| compound | case | theory | remark | binding energy (positive if bound) relative to 3 free H atoms (charge 0 before and after) [eV] | binding energy (positive if bound) relative to 3 free H atoms (Fermi level at the VBM of β-Ga2O3) [eV] |
|---|---|---|---|---|---|
| Ga vacancy with added 3 H near the interface of amorphous Al2O3 on β-Ga2O3(-201) | depth 2.3 Å in β-Ga2O3 (from interface 1) | HSE06 | one site in one model; includes a wider rearrangement of the stack; not checked against measurements | 16.01 | 12.99 |